First-principles data

fluorinated m-ZrO<sub>2</sub>(-111) with 18.0 F/nm², reaction Zr(tfac)3* + F* → Zr vacancy + ZrF(tfac)3(g) (tfac = trifluoroacetylacetonate) at a top Zr atom (originally bonded to 6 F; already out on the surface, 6.4 Å from its lattice site), reconstructed surface, 1.33 nm² cell | r²SCAN+rVV10 (remark: not checked against measurements; crowded by its periodic images; includes a rearrangement of the surface; the surface has many rebuilt forms, and lower ones may exist; the surface is metastable, as it has a lower form) | energy to desorb the etch product: 3.51 eV
MgF<sub>2</sub>(110), reaction Mg(CF3COO)* + F* → Mg vacancy + MgF(CF3COO)(g) at a top Mg atom (originally bonded to 5 F), A = 1.58 nm² per surface cell | HSE06-D3(BJ)//r²SCAN+rVV10 (remark: not checked against measurements) | energy to desorb the etch product: 5.95 eV
6-fold site of α-AlF<sub>3</sub>(01-12), reaction Al(CH3CN)* + 3 F* → Al vacancy + AlF3(CH3CN)(g) at a top Al atom (originally bonded to 6 F), A = 1.92 nm² per surface cell | r²SCAN+rVV10 (remark: not checked against measurements; a state may be metastable) | energy to desorb the etch product: 5.95 eV
fluorinated (110) face of rutile-phase SnO<sub>2</sub> carrying 9.3 fluorine atoms per square nanometer, reaction Sn(CO)* + 4 F* → Sn vacancy + SnF4(CO)(g) at a top Sn atom (originally bonded to 5 O and 1 F), A = 1.29 nm² per surface cell | HSE06-D3(BJ)//r²SCAN+rVV10 (remark: not checked against measurements; a state may be metastable; sensitive to the slab's thickness) | energy to desorb the etch product: 4.15 eV
chlorinated monoclinic HfO<sub>2</sub>(-111) surface at a Cl coverage of 9.2 nm⁻², reaction Hf(OH)* + 3 Cl* → Hf vacancy + HfCl3(OH)(g) at a top Hf atom (originally bonded to 4 O and 3 Cl), A = 1.31 nm² per surface cell | ωB97M-V//r²SCAN+rVV10 (remark: not checked against measurements; a state may be metastable; includes the strain of a crowded layer; may include a rearrangement of the surface) | energy to desorb the etch product: 3.08 eV
SnF4(001), reaction Sn(C2H5)3* + F* → Sn vacancy + SnF(C2H5)3(g) at a top Sn atom (originally bonded to 6 F), 1.65 nm² cell | rev-vdW-DF2//r²SCAN+rVV10 (remark: not checked against measurements; a state may be metastable) | energy to desorb the etch product: 2.26 eV
δ-ZnCl<sub>2</sub> cut to expose its (100) plane, reaction Zn(SMe2)2* + 2 Cl* → Zn vacancy + ZnCl2(SMe2)2(g) at a top Zn atom (originally bonded to 4 Cl), A = 1.82 nm² per surface cell | r²SCAN+rVV10 (remark: not checked against measurements; a state may be metastable) | energy to desorb the etch product: 1.84 eV
fluorinated (111)-oriented slab of bixbyite In<sub>2</sub>O<sub>3</sub> with 3.4 × 10¹⁴ fluorine atoms per cm², reaction In(N2H4)2* + 3 F* → In vacancy + InF3(N2H4)2(g) at a top In atom (originally bonded to 3 O and 3 F), A = 1.78 nm² per surface cell | rev-vdW-DF2//r²SCAN+rVV10 (remark: not checked against measurements; a state may be metastable) | energy to desorb the etch product: 3.32 eV